| Formula | System | Theory | Remark | Result |
|---|---|---|---|---|
| sulfur at the asymmetric (10 -6 -4 1)/(8 -6 -2 -9) grain boundary with 70° misorientation in hexagonal close-packed ruthenium | lowest arrangement found, 3.97 solute atoms per nm² | DFT-r2SCAN | the solute changed the boundary's structure; a lower structure may exist | min. S-Ru interatomic distance, d_min 2.22 Å; mean Bader charge QB per S impurity atom -0.57 e; average Voronoi volume of the S solute atoms 14.0 Å3 |
| S substituting for Ru at the Σ3 (111)[1-10] symmetric tilt grain boundary in CsCl-type RuAl | 6.49 solute atoms per nm² | DFT-r2SCAN | the solute changed the boundary's structure | min. S-Ru interatomic distance, d_min 2.26 Å; min. S-Al interatomic distance, d_min 2.42 Å; net atomic charge of the S solute from Bader analysis -1.22 e; GB expansion along the plane normal, referenced to the clean GB 0.74 Å |